Simulation summary

Calculations on a 2D slab of monoclinic CaCdCl4 (No. 12) (2-layer) with PBE+D3(BJ) yield an electron affinity of 4.05 eV.
With LDA, we obtain for the (11-20) facet of rhombohedral ordered Hg0.5Zn0.5Se (No. 160) (thickness t = 4.1 Å) an electron affinity of 3.90 eV.
With r2SCAN, we obtain for the (100) facet of titanium dioxide-II (thickness t = 9.1 Å) an electron affinity of 5.26 eV. As measured, TiO2 (rutile, P42/mnm) has an electron affinity of 4 eV (single crystal, vacuum-reduced n-type, derived using Au work function 4.9 eV, Au Schottky barrier height).
With HSE06, we obtain for a 2D slab of monoclinic BiSb3Te6 (No. 8) (2-layer) an electron affinity of 4.22 eV.
With PBEsol, we obtain for a sheet of WSe2 an electron affinity of 3.46 eV.
Calculations on the (11-20) facet of trigonal Al2NP (No. 156) (thickness t = 6.9 Å) with r2SCAN yield an electron affinity of 3.50 eV.
With LDA, we obtain for the (010) facet of orthorhombic ordered Zr0.5Hf0.5O2 (No. 59) (thickness t = 7.1 Å) an electron affinity of 2.57 eV.
Calculations on the (100) facet of orthorhombic ordered Si0.5Ge0.5 (No. 51) (H-capped slab of thickness 15.8 Å) with PBE yield an electron affinity of 3.66 eV.
With HSE06, we obtain for the (100) surface of Na6PbO5 (I4mm) (11.7 Å film) an electron affinity of 3.32 eV.
With HSE06@PBE, we obtain for a 2D slab of trigonal ordered GaSe0.5S0.5 (No. 156) (1L) (remark: doubtful) an electron affinity of 3.62 eV.
Calculations on the (010) surface of In2AlP2Sb (Imm2) (10.7 Å film) with HSE06 yield an electron affinity of 3.95 eV.
With LDA, we obtain for the (11-20) facet of rhombohedral ordered KCl0.5Br0.5 (No. 166) (thickness t = 6.6 Å) an electron affinity of 1.87 eV.
With PBE, we obtain for the (110) facet of zinc-blende Sn0.5Ge0.5 (H-capped slab of thickness 8.6 Å) an electron affinity of 3.53 eV.
Calculations on a 2D slab of monoclinic Bi3SbTe6 (No. 6) (2-layer) with LDA yield an electron affinity of 4.71 eV.
With PBE, we obtain for the (0001) facet of β-germanium nitride (thickness t = 6.2 Å) an electron affinity of 5.20 eV.
With HSE06@PBE, we obtain for the (100) facet of rutile tin dioxide (No. 136) (thickness t = 7.2 Å) an electron affinity of 6.21 eV. When SnO2 (P42/mnm) is measured, the electron affinity is 4.8 eV.